Formula  Case  Method  Remark  pre-reaction adsorption energy, negative when bound [eV]  Energy change on going from the separated reactants to the product [eV]
clean germanium (001) 2×1 surface under an equibiaxial in-plane strain of −3.0%  reaction SiH3CH3(g) → SiH2CH3* + H* (dissociative adsorption) at the two atoms of one dimer (bare Ge and bare Ge), A = 2.41 nm² per surface cell  r2SCAN+rVV10  not checked against measurements  -0.51  -1.60